First-principles data

TiCr2B4 [Immm] (no spin) was studied in DFT (r2SCAN), where its ρ equals 5.55 g/cm³, its E_coh equals 5.83 eV per atom and its density of states at the Fermi level equals 0.499 per eV per atom.
tetragonal ZrCo2GaAl4 [#139] was studied in DFT (r2SCAN), where its ρ equals 5.61 g/cm³, its signed distance to the hull of all other phases (positive above) equals 8 meV/atom, its E_coh equals 4.58 eV per atom and its density of states at the Fermi level equals 0.36 per eV per atom.